DFT-HSE06 predicts that a substitutional lithium impurity at the aluminum site in ordered In₀.₂₅Al₀.₇₅P (P4̄3m, cubic) (ordered alloy) (remark: the host's gap may be too narrow) has a (+2/0) CTL above the VBM of 0.30 eV, a (+2/0) CTL below the CBM of 2.10 eV, a (0/-1) CTL above the VBM of 0.43 eV, a (0/-1) CTL below the CBM of 1.97 eV, a (-1/-2) CTL above the VBM of 0.82 eV and a (-1/-2) CTL below the CBM of 1.58 eV.
DFT-r2SCAN predicts that a single Ir interstitial in bond-switching amorphous SiO₂ of ordinary density (q = +3, average of the lowest-energy sites of the cells) (remark: the glass is a bond-switching model) has a QTAIM charge of Ir of 1.48 e and a total magnetisation of 1 μB.
HSE06 on r²SCAN geometries gives a Ga atom (bonded to 4 O at 1.75 to 1.91 Å) in a-Ga-Zn-O (cation ratio Ga:Zn = 5:1) (sample 5, generated by quenching, no defect introduced) (remark: such values missed their lab check; a learned potential made the glass) a ⁷¹Ga C_Q of -25.6 MHz.
DFT-r2SCAN predicts that cleavage through a sheet of interstitial C in the (10-10) plane of TaN (P-6m2) (WC-type structure, 2.95 C per nm² or 1 per 4 primitive cells of the plane, neutral cell, cut between atomic planes 1.70 Å apart, with N outermost on one side and Ta on the other) (remark: not checked against measurements; r2SCAN probably overstates the clean faces' magnetism) has a change in rigid work of separation per C atom relative to the pure crystal of -3.22 eV, a critical cleavage stress σc for rigid separation of 58.6 GPa and a change in peak cohesive stress (σ_max − σ_max,pure)/σ_max,pure of -6.9 %.